We ran r2SCAN+rVV10 on a neutral As atom on Si's site in chlorine-passivated silicon (001) surface with 2×1 periodicity (2.36 nm² supercell) and found that its mean length of the As atom's bonds to the host (in the sixth atomic layer) is 2.42 Å, its mean length of the As atom's bonds to the host (in the ninth atomic layer) is 2.42 Å and its mean length of the As atom's bonds to the host (in the top atomic layer, without that site's Cl) is 2.43 Å.